Calculated properties

At the DFT-HSE06 level, MgRh2Bi4 in R-3m shows a calculated band gap of 0.00 eV. At the optB88-vdW level, a neutral Mg self-interstitial (Mgᵢ) in tetragonal Mg1 Sc1 Y2 in P4mm (32-site supercell) shows a density of states within about 0.4 eV of the Fermi level of 1.372 states/eV per atom. At the rev-vdW-DF2 level, Tl4ZrSe4 in C2/m (remark: doubtful) shows a hole mass (harmonic mean over directions) of 0.486 m_e. At the DFT-r2SCAN level, Sn substituting for Si in Y2Fe2CSi2 in C2/m (1 in 8) shows a lattice constant a of 10.61 Å, a lattice constant b of 3.945 Å, a lattice constant c of 6.789 Å, a mean distance from the doped site to its 3 nearest neighbours of 2.481 Å and a change in volume per atom of 2.622 %. According to DFT-HSE06, tetragonal O4 Ta1 V1 in I-4m2 has a density of states within about 0.4 eV of the Fermi level of 0.001 states/eV per atom and a largest spin moment on one atom of 1.670 μB. At the DFT-PBEsol level, a Sr substitutional on Ba (Sr_Ba) (site 2 of 2) in trigonal Ba3 Bi1 O9 Sc2 in P-3m1 (1 out of 6) shows a substitution energy of 0.23 eV. At the r2SCAN+D3(BJ) level, monoclinic ordered Al₀.₆₂₅In₀.₃₇₅Se in Cm shows a mean distance from In to its 4 nearest neighbours of 2.659 Å and a mean distance from Al to its 4 nearest neighbours of 2.487 Å. At the DFT-PBEsol level, a Ba substitutional on Sr (Ba_Sr) (14-fold site) in rhombohedral Ag2 Sr3 in R-3 (11.1% Ba-doped) shows a density of states within about 0.4 eV of the Fermi level of 0.782 states/eV per atom. At the DFT-PBEsol level, cubic Ca2 Pd1 Pt1(110) in Fm-3m (t_film = 7.3 Å) shows a work function of 3.39 eV. At the rVV10 level, a neutral Se-site vacancy (V_Se) (site 3 of 7) in trigonal Ge1 S1 Se7 Sn3 in P3m1 (48-atom supercell, referenced to the pure elements) (remark: doubtful) shows a formation energy of 0.13 eV. According to SCAN+rVV10, a neutral Li vacancy in Li2UN2 in P-3m1 (30-atom cell) has a density of states within about 0.4 eV of the Fermi level of 0.771 states/eV per atom, a spin polarisation near the Fermi level of 95.24 %, a net spin moment of the cell of 11 μB and a largest spin moment on one atom of 1.843 μB. According to DFT-HSE06, a neutral Sn-site vacancy (V_Sn) (site 5 of 5) in monoclinic Ag1 Au6 Sn5 in Pm (24-site supercell) has a density of states within about 0.4 eV of the Fermi level of 0.322 states/eV per atom. At the DFT-r2SCAN level, the (110) surface of TlCuHfS3 in Cmcm (3.5 Å film) shows an electron affinity of 4.14 eV. At the r2SCAN+SOC level, neutral antisite Ru on the Mg sublattice (Ru_Mg) (10-fold site) in monoclinic Mg3 Ru2 Y4 in P2/m (36-atom supercell, referenced to the pure elements) (remark: doubtful: it includes the strain energy of another functional's geometry) shows a formation energy of 0.33 eV. At the DFT-r2SCAN level, a Hf substitutional on Zr (Hf_Zr) in orthorhombic O8 W2 Zr1 in Pmn2₁ (1 out of 4) (remark: doubtful) shows a substitution energy of -0.24 eV. According to DFT-HSE06, tetragonal Dy1 Ir2 Si2 in I4/mmm has a net magnetic moment of 1.01 μB per atom. According to DFT-r2SCAN, monoclinic Cr1 La1 N4 Y1(110) in P2₁/m (t_film = 7.6 Å) has a mean distance to the nearest neighbour of 1.893 Å, a distance between the film's outermost nuclei of 7.424 Å and a shortest distance between two atoms of 1.705 Å. According to SevenNet-0 (machine-learned potential), rhombohedral Mg1 N2 V1(10-10) in R-3m (t_film = 6.7 Å) has a surface energy of 1.73 J/m². According to r2SCAN+rVV10, rhombohedral Ge1 Ni1 O3(0001) in R-3 (t_film = 18.2 Å) has a calculated band gap of 1.87 eV. At the GAM level, rhombohedral Co6 Ru1(10-11) in R-3 (t_film = 4.1 Å) (remark: doubtful: it includes the strain energy of another functional's geometry) shows a surface energy of 2.71 J/m². According to DFT-r2SCAN, BaSrZrTaO6 in F-43m has a volume of 14.0 Å³ per atom. At the Buckingham (force field) level, TiO₂-II(110) (t_film = 7.0 Å) shows a surface energy of 1.79 J/m². Experiment gives TiO2 (rutile, P42/mnm) a mean surface energy of 2.2 J/m² (anhydrous surface). At the DFT-PBEsol level, trigonal Co3 Ni2 Pt1 in P3m1 shows a net magnetic moment of 1.13 μB per atom. According to DFT-PBEsol, trigonal As3 Ga4 In2 Sb3 in P31m (remark: without LO-TO splitting) has a highest zone-center phonon frequency of 242 cm⁻¹.